crystal	symmetry	observed	functional	anisotropic Eliashberg T_c [K]
BaAgAu	P-6m2, No. 187	-	anisotropic Eliashberg theory in PBEsol	0.0
NaSn2	P6/mmm, No. 191	-	anisotropic Eliashberg theory in PBEsol	2.4
Li2ZnGa	F-43m, No. 216	-	anisotropic Eliashberg theory in PBEsol	0.1
BaAg2Tl	Pmma, No. 51	-	anisotropic Eliashberg theory in PBEsol	0.6
D022 titanium trialuminide	-	-	anisotropic Eliashberg theory in PBEsol	0.0
ScBe	Pm-3m, No. 221	-	anisotropic Eliashberg theory in PBEsol	3.5
CuIn	P6/mmm, No. 191	-	anisotropic Eliashberg theory in PBEsol	0.0
Ti4Mo2ZnGe	P4/mmm, No. 123	-	anisotropic Eliashberg theory in PBEsol	0.0
LaBe	P63/mmc, No. 194	-	anisotropic Eliashberg theory in PBEsol	0.2
BaCu2	P6/mmm, No. 191	-	anisotropic Eliashberg theory in PBEsol	0.0
TiWC2	R-3m, No. 166	-	anisotropic Eliashberg theory in PBEsol	8.7
PdBi2	I4/mmm	superconducting temperature 4.9 K (β, single crystal)	anisotropic Eliashberg theory in PBEsol	3.0